First-principles data

Task: estimate the HSE06 hybrid DFT result for PtSi2O4 (space group P21/c).
Answer: calculated band gap 2.00 eV

Task: estimate the PBEsol+DMFT result for Co2Pt (space group Cmcm) (-3.6% uniaxial strain along [100], other dimensions held).
Answer: calculated band gap 0.00 eV

Task: estimate the DFT (PBEsol) result for CsPtF6 (space group #166).
Answer: calculated band gap 0.00 eV

Task: estimate the HSE06 hybrid DFT result for LiLa2AuO2Te2 (space group P-4m2) (on the lattice of LiLa2AuO2Se2).
Answer: calculated band gap 2.22 eV

Q: What does r2SCAN meta-GGA give for Zr2TiPt4Si4 (space group #71) (-1.2% axial strain in the [010] direction)?
A: The calculated band gap is 0.00 eV.

Q: What does HSE06 hybrid DFT give for SnTe (space group #109)?
A: The calculated band gap is 0.00 eV.
In experiments on SnTe (NaCl type, Fm-3m), the band gap is 0.3 eV.

Q: What does B3LYP give for MgLi2SiS4 (space group C2)?
A: The calculated band gap is 5.02 eV.

Q: What does HSE06 hybrid DFT give for Ca6In2O (space group #225) (+1% equibiaxial strain in (110))?
A: The calculated band gap is 0.00 eV.

Q: What does r2SCAN+rVV10 give for C6H6N2O5 (space group #14) (pressurized to 1 GPa)?
A: The calculated band gap is 2.80 eV.

Task: estimate the DFT-LDA result for Al2SSe2 (space group Cc) (+1% uniaxial strain along [001], other dimensions held).
Answer: calculated band gap 2.51 eV

Task: estimate the HSE06 hybrid DFT result for Ru2Co3PtAl2 (space group #47) (remark: doubtful: it relaxed to a cell whose proportions differ from the given one's by over 8%).
Answer: calculated band gap 0.00 eV

Task: estimate the r2SCAN meta-GGA result for Au5Ag4Bi (space group P3m1) (on the lattice of Au5In4Bi).
Answer: calculated band gap 0.00 eV